First-principles data

enol Hhfac adsorbed on bare Pd(111) (coverage 0.95 per nm², intact) was studied in r2SCAN+rVV10, where its shortest bond from adsorbate C to surface Pd equals 2.12 Å, its shortest bond from adsorbate O to surface Pd equals 2.15 Å, its largest change in C-O bond length on adsorption equals 0.093 Å, its largest change in C-C bond length on adsorption equals 0.063 Å and its largest change in C-F bond length on adsorption equals 0.015 Å.